compound	space group	case	method	remark	result
CaMgAl4	F-43m	neutral Al antisite on the Mg site, cell size N_atoms = 48	optB88-vdW	doubtful	average DOS within approximately ±0.4 eV of the Fermi level 0.562 states/eV per atom
VP2S6	R3	2D form, 1 ML	rVV10	-	maximum site-projected spin moment 1.167 Bohr magnetons
Fe15Si	Pm-3m	neutral Fe vacancy (site 4 of 4), 32-atom cell, Fe-rich	PET-OMat-S (machine-learned potential)	-	E_form 1.97 eV
BaRh2SnAs	I4mm	Sb incorporated on the As sublattice, site fraction 1/5	PET-OMat-S (machine-learned potential)	-	substitutional energy 0.53 eV
BaIrGaO6	P312	(11-20) facet, 7.8 Å thick film	GGA-PBEsol	-	WF 5.75 eV
cubic K2LiAlH6	-	-	RS-DDH	-	calculated maximum gap around the Fermi energy 4.391 eV; calculated ε(lowest unoccupied) − ε(highest occupied) 4.391 eV
Pd4Cu5	I4/mmm	(110) facet, 17.0 Å thick film	r²SCAN	-	average nearest-neighbor distance ⟨d_NN⟩ 2.595 Å; separation of the film's two opposite outermost atomic planes 15.37 Å; minimum atomic pair distance r_min 2.570 Å
Pd6Al	R-3	-	EAM (force field)	-	V/N 15.0 Å3/atom
LiYCu2P2	-	(10-10) film, about 14 Å thick, with Ag for the outermost Cu	GGA-PBEsol	-	WF 4.47 eV
ordered Cd0.625Hg0.375Te	P-4	neutral Cd vacancy (site 1 of 4), pure-element reservoirs, 32-atom supercell	DFT-LDA	doubtful: it includes the strain energy of another functional's geometry	E_form 2.44 eV
MnGa2	P4/mmm	Mo incorporated on the Mn sublattice, 8.33% Mo doping	r²SCAN	-	average DOS within approximately ±0.4 eV of the Fermi level 0.413 states/eV per atom; degree of spin polarisation around E_F -12.35 %; net magnetic moment of the simulation cell (spin only) 23.61 Bohr magnetons; maximum site-projected spin moment 2.913 Bohr magnetons
Cd4Zn3Te7	R3m	Ag incorporated on the Cd sublattice (site 1 of 4), site fraction 1/12	PET-OMat-S (machine-learned potential)	-	substitutional energy 0.89 eV
Mg3Y4Bi	R-3m	-	BEEF-vdW	-	average DOS within approximately ±0.2 eV of the Fermi level 0.789 states/eV per atom
CaYPt4Sn2	P-6m2	Ag incorporated on the Pt sublattice (next to 3 Ca, 4 Pt, 3 Sn and 1 Y), site fraction 1/16	r²SCAN+SOC	-	substitutional energy 0.87 eV
KLiS	P4/nmm	(100) surface, 8.5 Å film	HSE	-	average nearest-neighbor distance ⟨d_NN⟩ 2.609 Å; separation of the film's two opposite outermost atomic planes 6.665 Å; minimum atomic pair distance r_min 2.357 Å
NiAgCu2Al6	P3m1	(11-20) facet, 8.3 Å thick film	DFT-LDA	-	WF 4.59 eV
Mg5Zn7Ge6O24	P1	-	r²SCAN	-	mean clamped-ion dielectric constant 2.996; polarization-averaged long-wavelength refractive index 1.731
KRhSe2	R3m	(11-20) facet, 5.7 Å thick film	WC	doubtful: it includes the strain energy of another functional's geometry	surface energy σ 0.74 J/m2
Rb2LiCrI6	P-3m1	(10-10) facet, 13.6 Å thick film	GGA-PBEsol	-	magnetization M 0.30 Bohr magnetons per atom
Zr2TaRh	P4/mmm	W incorporated on the Ta sublattice, site fraction 1/8	rev-vdW-DF2	doubtful: it includes the strain energy of another functional's geometry	substitutional energy 0.07 eV
La4PdNi	P4/mcc	-	WC	doubtful: it includes the strain energy of another functional's geometry	formation enthalpy -0.30 eV atom⁻¹
Ti5ZnAl2	C2/m	Cd incorporated on the Al sublattice, site fraction 1/8	PET-OMat-S (machine-learned potential)	-	substitutional energy 1.03 eV
VTa2NbC4	R3m	(11-20) facet, 6.2 Å thick film	r²SCAN	-	surface energy σ 3.31 J/m2
ZrAl2Si	I4/mmm	-	GGA-PBEsol	-	V/N 16.5 Å3/atom
Pd3Nb6S17Br	Cm	-	HISS	-	average DOS within approximately ±0.4 eV of the Fermi level 0.118 states/eV per atom
HfZrZn2Ga4	I4/mmm	-	GGA-PBEsol	-	K_0 117 GPa
La2ZrRh4Sb3	P-4m2	neutral Sb vacancy (4-fold site), pure-element reservoirs, 30-atom supercell	WC	doubtful: it includes the strain energy of another functional's geometry	E_form 4.01 eV
Y6GaAs2	P-62m	(10-10) facet, 6.8 Å thick film	HISS	-	average DOS within approximately ±0.2 eV of the Fermi level 0.732 states/eV per atom
NiAg2Zn5	I4/mmm	neutral Zn vacancy (12-fold site), pure-element reservoirs, 32-atom supercell	HSE	doubtful: it includes the strain energy of another functional's geometry	E_form -0.06 eV
Y4CoNi3Sn2	Cm	-	r²SCAN	-	formation enthalpy -0.53 eV atom⁻¹
Rh2AgSe4	I4_1/amd	I incorporated on the Se sublattice, site fraction 1/16	GGA-PBEsol	-	average DOS within approximately ±0.4 eV of the Fermi level 0.452 states/eV per atom
In2Ga4Te5Se	-	I incorporated on the Te sublattice (site 3 of 5) in a sheet, site fraction 1/15	GGA-PBEsol	doubtful	WF 3.67 eV